Calculated properties

According to MACE-MPA-0 (machine-learned potential), LuTa2Ge2 in I4/mmm has a lowest zone-centre optic mode frequency (negative when imaginary) of 38.53 1/cm.